{"compound": "zirconium platinum germanide ZrPtGe", "space_group": "Pnma", "system": "(010) slab, 5.9 Å thick", "method": "HSE06", "theoretical band gap [eV]": 0.00}